Simulation summary

β-V₂O₅ by r2SCAN+rVV10 -> bulk modulus K 65 GPa [observed: V2O5 (Pmmn): bulk modulus = 50 GPa]
RuSi₃₁ (I4̄3m, No. 217) by DFT-r2SCAN -> bulk modulus K 98 GPa
Ba₂CuO₂Cl (R3̄m, No. 166) by r2SCAN+rVV10 -> bulk modulus K 50 GPa
ScAu (Pm3̄m, No. 221) by DFT-r2SCAN -> bulk modulus K 117 GPa
Ca15PdS16 (Im-3m) by DFT-r2SCAN -> bulk modulus K 63 GPa